Relaxed structures from a DFT study of interstitial Be at the As core of the 90° Shockley partial in BAs (F-43m)

They can include metastable forms and reference structures, such as a clean host or a free molecule. Learned potentials proposed many of the starting structures, and made any amorphous part.

The defect in the dipole's cell (As288B288Be, charge -2), relaxed in r2SCAN:
577
Lattice="16.5858 -16.6472 0.0114 18.557 16.6472 -0.0169 0 0 13.5337" pbc="T T T"
As 17.34 -14.21 0.027
B 19.248 -13.494 0.024
As 13.271 -11.479 0.014
As 19.156 -11.422 0.014
B 15.228 -10.756 0.014
B 21.071 -10.696 0.007
As 9.271 -8.712 0.005
As 15.196 -8.673 0.011
As 21.043 -8.642 0.004
B 17.157 -7.972 0.01
As 17.178 -5.895 0.011
B 7.258 -5.178 0.004
B 13.258 -5.189 0.005
B 19.142 -5.198 0.008
B 24.932 -5.247 0.001
As 24.977 -3.2 0.006
As 30.674 -3.24 0.017
As 13.338 -3.099 0.007
As 19.223 -3.126 0.012
B 26.908 -2.575 0.007
B 3.229 -2.431 0.024
B 15.35 -2.423 0.01
B 21.19 -2.432 0.009
As 21.344 -0.357 0.019
As 32.379 -0.398 0.048
As 15.562 -0.346 0.024
B 17.545 0.346 0.014
B 23.312 0.323 0.021
B 1.026 0.35 0.046
As 29.977 2.296 0.025
As 17.773 2.42 0.011
As 23.639 2.389 0.013
As 6.494 2.492 0.003
As 12.055 2.554 0.02
B 19.757 3.117 0.012
B 25.693 3.05 0.035
B 31.925 3.09 0.004
B 13.99 3.177 0.005
As 25.795 5.144 0.003
As 14.069 5.227 0
As 19.872 5.193 0.006
B 27.809 5.796 -0.002
B 16.013 5.901 0.001
B 21.853 5.88 0.008
As 16.052 7.959 0
As 21.896 7.963 0.002
B 17.993 8.658 -0.001
B 23.867 8.654 0.001
As 12.196 10.67 -0.012
As 17.984 10.727 -0.001
As 23.859 10.749 -0.003
B 14.121 11.363 -0.001
B 19.921 11.43 0
As 19.854 13.505 0.004
B 15.971 14.164 0.006
As 27.042 -0.541 0.069
As 3.015 -0.338 0.071
B 30.415 0.24 0.068
B 6.75 0.394 0.075
B 11.597 0.569 0.296
B 9.948 0.566 0.991
As 9.322 2.544 1.522
B 10.279 -5.137 1.645
As 10.304 -3.015 1.586
B 7.363 5.98 1.637
As 14.416 -14.234 1.714
B 16.339 -13.508 1.713
As 16.237 -11.436 1.706
As 22.042 -11.389 1.689
B 12.246 -10.808 1.703
B 18.173 -10.731 1.704
As 12.23 -8.693 1.694
As 18.138 -8.659 1.7
As 23.933 -8.635 1.671
B 8.284 -7.982 1.7
B 14.206 -7.982 1.703
B 20.08 -7.955 1.697
B 25.874 -7.984 1.685
As 25.877 -5.951 1.689
As 8.291 -5.853 1.69
As 14.227 -5.886 1.704
As 20.101 -5.89 1.698
B 27.818 -5.325 1.691
B 16.21 -5.2 1.704
B 22.051 -5.202 1.691
As 27.828 -3.308 1.691
As 4.254 -3.104 1.717
As 16.291 -3.119 1.71
As 22.123 -3.135 1.697
B 29.723 -2.576 1.713
B 24.078 -2.468 1.696
B 6.209 -2.368 1.727
B 12.383 -2.361 1.68
B 18.28 -2.427 1.707
As 18.452 -0.352 1.718
As 24.213 -0.39 1.714
B 20.436 0.342 1.718
B 26.164 0.281 1.706
B 33.29 0.333 1.719
B 14.683 0.36 1.726
As 26.699 2.303 1.697
As 14.886 2.437 1.699
As 20.7 2.414 1.71
As 3.648 2.456 1.708
B 28.857 2.937 1.693
B 16.845 3.123 1.702
B 22.722 3.094 1.722
B 5.522 3.201 1.686
B 11.171 3.31 1.68
As 28.817 5.081 1.689
As 16.953 5.194 1.694
As 22.827 5.177 1.704
As 11.199 5.315 1.684
B 24.83 5.843 1.708
B 13.137 5.937 1.688
B 18.914 5.891 1.696
As 13.159 7.973 1.687
As 18.961 7.966 1.692
As 24.864 7.955 1.695
B 15.093 8.65 1.692
B 20.919 8.664 1.693
As 15.085 10.7 1.695
As 20.913 10.745 1.693
B 17.006 11.412 1.692
B 22.867 11.455 1.691
As 16.944 13.478 1.696
B 18.852 14.195 1.695
As 18.659 16.288 1.709
As 29.479 -0.548 1.766
As 12.721 -0.288 1.765
B 3.984 0.376 1.773
As 6.047 -0.265 1.868
As 9.844 -0.24 3.024
B 8.348 3.285 3.245
B 9.406 -2.305 3.287
As 27.059 -0.587 3.289
As 8.329 5.308 3.307
As 17.341 -14.208 3.408
B 19.248 -13.489 3.407
As 13.284 -11.464 3.394
As 19.155 -11.421 3.396
B 15.236 -10.75 3.396
B 21.075 -10.71 3.388
As 9.275 -8.702 3.389
As 15.203 -8.668 3.393
As 21.044 -8.65 3.386
B 11.245 -7.97 3.381
B 17.161 -7.97 3.392
B 22.977 -7.956 3.37
As 17.183 -5.894 3.392
As 22.988 -5.909 3.381
As 11.255 -5.848 3.365
B 24.931 -5.257 3.378
B 13.249 -5.17 3.396
B 19.145 -5.197 3.39
B 7.311 -5.12 3.392
As 24.962 -3.214 3.387
As 30.664 -3.22 3.407
As 13.306 -3.072 3.406
As 19.231 -3.125 3.393
As 7.304 -2.98 3.389
B 26.901 -2.598 3.378
B 3.212 -2.433 3.401
B 15.333 -2.414 3.405
B 21.197 -2.434 3.392
As 21.375 -0.361 3.403
As 32.379 -0.383 3.4
As 2.993 -0.34 3.42
As 15.533 -0.338 3.445
B 17.53 0.349 3.422
B 23.353 0.291 3.432
B 30.42 0.279 3.387
B 1.023 0.353 3.406
B 11.783 0.393 3.44
As 29.99 2.345 3.378
As 17.772 2.422 3.397
As 23.697 2.357 3.415
As 12.017 2.482 3.368
As 6.471 2.561 3.393
B 25.793 2.996 3.421
B 13.964 3.14 3.386
B 19.756 3.12 3.396
B 31.935 3.106 3.378
As 25.828 5.116 3.405
As 14.056 5.206 3.379
As 19.874 5.197 3.388
B 27.829 5.817 3.384
B 16.004 5.887 3.384
B 21.858 5.888 3.389
B 10.248 5.979 3.368
As 16.046 7.95 3.382
As 10.251 8.005 3.374
As 21.904 7.975 3.383
B 12.196 8.645 3.378
B 17.988 8.653 3.383
B 23.882 8.676 3.382
As 12.195 10.678 3.38
As 17.98 10.722 3.383
As 23.887 10.784 3.379
B 14.118 11.376 3.39
B 19.915 11.427 3.383
As 19.845 13.501 3.384
B 15.966 14.174 3.386
B 6.933 0.565 3.692
B 8.574 0.561 4.4
As 9.187 2.527 4.923
As 10.292 -3.015 5.038
B 7.371 5.967 5.024
As 14.406 -14.232 5.098
B 16.334 -13.511 5.099
As 16.235 -11.438 5.091
As 22.039 -11.381 5.088
B 12.275 -10.768 5.084
B 18.171 -10.734 5.089
As 12.248 -8.671 5.075
As 18.136 -8.662 5.085
As 23.938 -8.638 5.058
B 8.285 -7.982 5.082
B 14.217 -7.97 5.083
B 20.076 -7.962 5.079
B 25.875 -7.968 5.073
As 8.291 -5.857 5.08
As 14.236 -5.882 5.081
As 20.095 -5.899 5.081
As 25.878 -5.935 5.077
B 27.819 -5.295 5.079
B 16.217 -5.198 5.084
B 22.038 -5.215 5.074
B 10.274 -5.137 5.062
As 27.816 -3.263 5.08
As 22.113 -3.159 5.08
As 4.235 -3.122 5.083
As 16.303 -3.121 5.086
B 24.049 -2.496 5.08
B 29.691 -2.51 5.083
B 6.168 -2.372 5.08
B 12.334 -2.355 5.119
B 18.289 -2.427 5.084
As 24.337 -0.472 5.083
As 18.477 -0.352 5.093
As 29.562 -0.41 5.084
B 20.45 0.344 5.085
B 27.555 0.275 5.08
B 33.288 0.335 5.092
B 3.866 0.373 5.123
B 14.56 0.367 5.147
As 26.969 2.312 5.078
As 14.868 2.436 5.089
As 20.707 2.415 5.082
As 3.644 2.462 5.089
B 16.836 3.119 5.083
B 22.726 3.098 5.079
B 28.947 3.055 5.077
B 5.524 3.22 5.089
B 11.123 3.182 5.055
As 28.873 5.145 5.072
As 11.171 5.244 5.056
As 16.95 5.192 5.077
As 22.83 5.179 5.076
B 13.116 5.902 5.069
B 18.911 5.889 5.077
B 24.831 5.852 5.073
As 13.147 7.951 5.068
As 18.959 7.963 5.074
As 24.864 7.959 5.071
B 15.087 8.635 5.072
B 20.916 8.661 5.073
As 15.083 10.688 5.072
As 20.909 10.74 5.072
B 17.004 11.412 5.074
B 22.86 11.445 5.069
As 16.945 13.483 5.075
B 18.858 14.197 5.079
As 18.676 16.292 5.09
As 5.812 -0.287 5.171
As 12.486 -0.263 5.241
As 8.68 -0.267 6.403
As 11.269 -5.87 6.748
B 9.139 -2.334 6.662
B 23.351 0.291 6.732
As 23.696 2.357 6.744
B 25.792 2.996 6.734
B 8.345 3.264 6.657
As 25.828 5.116 6.743
As 8.32 5.293 6.712
B 10.246 5.96 6.744
As 10.25 7.994 6.749
As 17.341 -14.209 6.794
B 19.248 -13.493 6.792
As 13.283 -11.461 6.781
As 19.156 -11.422 6.782
B 15.235 -10.748 6.784
B 21.071 -10.697 6.775
As 9.277 -8.702 6.775
As 15.202 -8.665 6.778
As 21.042 -8.643 6.772
B 11.25 -7.981 6.764
B 17.16 -7.968 6.778
B 22.976 -7.954 6.754
As 17.181 -5.892 6.778
As 22.989 -5.908 6.763
B 24.931 -5.255 6.774
B 7.259 -5.178 6.772
B 13.261 -5.185 6.773
B 19.144 -5.198 6.775
As 24.962 -3.214 6.771
As 30.662 -3.221 6.759
As 7.197 -3.083 6.767
As 13.339 -3.096 6.775
As 19.227 -3.125 6.778
B 26.9 -2.598 6.782
B 3.231 -2.429 6.791
B 15.351 -2.421 6.776
B 21.194 -2.434 6.77
As 21.371 -0.361 6.767
As 32.375 -0.383 6.777
As 3.021 -0.337 6.838
As 15.562 -0.345 6.79
B 17.543 0.346 6.776
B 30.417 0.279 6.782
B 1.037 0.353 6.811
B 6.751 0.395 6.843
As 29.99 2.346 6.78
As 17.771 2.42 6.773
As 6.494 2.492 6.771
As 12.054 2.555 6.787
B 19.755 3.118 6.768
B 31.935 3.108 6.778
B 13.989 3.177 6.772
As 14.068 5.227 6.766
As 19.871 5.193 6.767
B 27.829 5.817 6.758
B 16.012 5.9 6.767
B 21.852 5.882 6.763
As 16.052 7.957 6.764
As 21.896 7.964 6.764
B 12.195 8.639 6.757
B 17.992 8.658 6.764
B 23.867 8.657 6.761
As 12.193 10.675 6.757
As 17.985 10.726 6.764
As 23.859 10.751 6.761
B 14.116 11.374 6.752
B 19.922 11.431 6.765
As 19.856 13.505 6.769
B 15.963 14.173 6.762
As 27.053 -0.587 6.868
B 11.597 0.57 7.063
B 9.948 0.566 7.758
As 9.322 2.544 8.29
As 23.933 -8.635 8.44
B 10.279 -5.137 8.413
As 10.304 -3.015 8.355
B 12.383 -2.361 8.448
As 29.478 -0.548 8.403
As 24.212 -0.39 8.449
B 22.722 3.094 8.437
B 11.171 3.31 8.447
As 22.827 5.177 8.449
B 24.83 5.843 8.441
B 7.363 5.98 8.406
As 24.864 7.955 8.446
As 15.085 10.7 8.449
As 14.416 -14.234 8.48
B 16.339 -13.507 8.484
As 16.237 -11.436 8.475
As 22.042 -11.389 8.457
B 12.246 -10.808 8.471
B 18.173 -10.731 8.473
As 12.23 -8.693 8.463
As 18.138 -8.659 8.469
B 8.284 -7.982 8.466
B 14.206 -7.982 8.471
B 20.08 -7.955 8.465
B 25.874 -7.984 8.456
As 25.877 -5.952 8.461
As 8.291 -5.853 8.459
As 14.227 -5.886 8.471
As 20.101 -5.89 8.466
B 27.817 -5.325 8.468
B 16.21 -5.2 8.471
B 22.051 -5.202 8.458
As 27.827 -3.308 8.469
As 4.254 -3.104 8.483
As 16.291 -3.119 8.476
As 22.123 -3.135 8.462
B 29.723 -2.576 8.453
B 24.078 -2.468 8.462
B 6.208 -2.368 8.495
B 18.279 -2.427 8.47
As 18.452 -0.352 8.477
As 12.721 -0.288 8.532
B 20.435 0.342 8.459
B 26.164 0.281 8.453
B 33.29 0.333 8.457
B 3.984 0.376 8.542
B 14.683 0.36 8.492
As 26.699 2.302 8.459
As 14.886 2.437 8.465
As 20.7 2.413 8.454
As 3.648 2.456 8.476
B 28.858 2.937 8.462
B 16.845 3.123 8.466
B 5.522 3.201 8.454
As 28.817 5.081 8.455
As 16.953 5.194 8.459
As 11.199 5.315 8.451
B 13.137 5.937 8.454
B 18.914 5.891 8.459
As 13.159 7.973 8.453
As 18.96 7.966 8.457
B 15.093 8.65 8.452
B 20.919 8.664 8.456
As 20.913 10.745 8.458
B 17.006 11.412 8.453
B 22.867 11.455 8.457
As 16.944 13.478 8.45
B 18.852 14.195 8.457
As 18.659 16.287 8.464
As 6.047 -0.266 8.636
As 9.844 -0.24 9.792
B 8.348 3.284 10.013
B 11.239 -7.979 10.149
B 22.978 -7.954 10.139
As 11.253 -5.853 10.133
As 22.991 -5.905 10.148
As 30.675 -3.238 10.149
B 9.405 -2.305 10.055
As 27.042 -0.541 10.091
As 32.382 -0.397 10.129
B 30.418 0.239 10.099
B 23.313 0.323 10.143
As 29.978 2.295 10.132
As 23.64 2.389 10.146
As 12.018 2.482 10.135
B 25.693 3.05 10.12
As 25.795 5.143 10.145
As 14.057 5.206 10.146
As 19.874 5.196 10.149
As 8.329 5.308 10.075
B 27.81 5.796 10.144
B 21.858 5.886 10.145
B 10.248 5.978 10.136
As 10.252 8.003 10.142
As 16.046 7.952 10.147
As 21.904 7.974 10.146
B 12.198 8.642 10.146
B 17.988 8.653 10.149
B 23.882 8.672 10.142
As 12.197 10.673 10.148
As 17.979 10.723 10.147
As 23.886 10.782 10.143
B 14.122 11.366 10.144
B 19.914 11.426 10.148
As 19.843 13.5 10.149
B 15.974 14.165 10.142
As 17.34 -14.209 10.175
B 19.248 -13.49 10.175
As 13.272 -11.482 10.162
As 19.156 -11.422 10.164
B 15.228 -10.758 10.165
B 21.075 -10.709 10.156
As 9.27 -8.712 10.159
As 15.198 -8.676 10.161
As 21.045 -8.649 10.154
B 17.158 -7.974 10.16
As 17.18 -5.897 10.16
B 13.246 -5.174 10.163
B 19.143 -5.198 10.157
B 24.932 -5.249 10.152
B 7.31 -5.12 10.159
As 24.976 -3.201 10.153
As 13.304 -3.074 10.173
As 19.226 -3.126 10.158
As 7.303 -2.98 10.157
B 26.907 -2.576 10.153
B 3.21 -2.435 10.168
B 15.332 -2.415 10.172
B 21.192 -2.432 10.153
As 21.347 -0.357 10.151
As 2.987 -0.341 10.188
As 15.533 -0.339 10.211
B 17.531 0.348 10.184
B 1.012 0.351 10.171
B 11.784 0.393 10.207
As 17.773 2.422 10.159
As 6.471 2.561 10.16
B 13.966 3.14 10.153
B 19.759 3.119 10.151
B 31.926 3.088 10.152
B 16.005 5.888 10.15
B 6.933 0.565 10.46
B 8.574 0.56 11.167
As 9.187 2.527 11.69
As 12.226 -8.702 11.842
As 23.939 -8.637 11.825
B 8.281 -7.986 11.849
B 14.204 -7.99 11.85
B 20.078 -7.958 11.846
B 25.876 -7.968 11.84
As 8.289 -5.859 11.847
As 14.227 -5.894 11.848
As 20.097 -5.893 11.848
As 25.881 -5.934 11.844
B 27.822 -5.294 11.846
B 22.045 -5.205 11.841
B 10.272 -5.14 11.829
As 27.832 -3.259 11.847
As 22.112 -3.142 11.846
As 10.291 -3.016 11.804
B 29.739 -2.579 11.849
B 24.064 -2.487 11.846
B 6.166 -2.372 11.847
As 24.155 -0.419 11.848
B 26.065 0.161 11.847
Be 27.887 0.475 11.847
As 26.599 2.336 11.845
As 20.693 2.419 11.848
B 28.903 2.901 11.844
B 16.841 3.119 11.85
B 22.701 3.109 11.846
B 11.123 3.181 11.822
As 28.809 5.063 11.839
As 11.172 5.242 11.822
As 16.952 5.193 11.844
As 22.817 5.187 11.843
B 13.118 5.9 11.836
B 18.914 5.887 11.843
B 24.816 5.86 11.84
B 7.371 5.967 11.791
As 13.149 7.948 11.835
As 18.959 7.962 11.841
As 24.857 7.962 11.838
B 15.088 8.635 11.839
B 20.917 8.658 11.84
As 15.083 10.689 11.839
As 20.908 10.738 11.839
B 17.004 11.41 11.84
B 22.86 11.441 11.836
As 16.944 13.48 11.842
B 18.855 14.195 11.845
As 14.401 -14.244 11.865
B 16.331 -13.517 11.866
As 16.232 -11.443 11.858
As 22.04 -11.381 11.855
B 12.243 -10.821 11.851
B 18.17 -10.735 11.856
As 18.135 -8.662 11.852
B 16.211 -5.205 11.851
As 4.233 -3.124 11.85
As 16.298 -3.125 11.853
B 12.333 -2.356 11.886
B 18.286 -2.429 11.851
As 29.719 -0.535 11.85
As 18.471 -0.353 11.86
As 5.809 -0.287 11.938
B 20.443 0.346 11.852
B 33.258 0.321 11.858
B 3.861 0.372 11.89
B 14.562 0.366 11.914
As 14.87 2.436 11.856
As 3.644 2.462 11.856
B 5.525 3.22 11.856
As 18.661 16.287 11.857
As 12.487 -0.263 12.008
As 8.68 -0.268 13.169
B 9.139 -2.334 13.428
B 8.345 3.264 13.423
B 11.244 -7.99 13.53
B 22.977 -7.951 13.519
As 11.266 -5.875 13.513
As 22.991 -5.903 13.529
As 7.196 -3.084 13.533
As 8.321 5.293 13.478
B 10.246 5.958 13.51
As 10.251 7.992 13.514
B 12.196 8.636 13.522
